First-principles data

Within r²SCAN+rVV10, one Sn atom on free-standing monolayer 1T-TiS2 with one S vacancy in the upper face (remark: this method missed its lab check) is found to have an energy relative to bulk Sn (at its deepest site) of 0.15 eV and an energy relative to an adatom on the pristine sheet (at its deepest site) of 0.21 eV.